Calculated properties

GaZn₄Ag₄ (I4/mmm, tetragonal) / r²SCAN / plasma frequency 7.82 eV / rms Fermi velocity 12.5 ×10⁵ m/s / resistivity times mean free path 10.5 ×10⁻¹⁶ Ω m² / lowest plasma frequency 7.23 eV / highest plasma frequency 8.87 eV / resistivity times mean free path along best axis 8.41 ×10⁻¹⁶ Ω m²
In₃Ba₅ (P4/ncc, tetragonal) / r²SCAN / magnetic moment 0.09 μB per atom